First-principles data

Calculations on amorphous InGaZnO4 (cooled at 3 K/ps) (defect-free, quenched sample 3) with LAK ΔSCF on r2SCAN geometries (remark: such values missed their lab check; a learned potential made the glass) yield a shift in the average binding-energy separation (O 1s minus In 3d) with respect to crystalline In2O3 of 0.19 eV, an average O 1s − Ga 2p core-level binding energy difference minus that of crystalline β-Ga2O3 of -0.20 eV and a shift in the average binding-energy separation (O 1s minus Zn 2p) with respect to crystalline ZnO of -0.28 eV.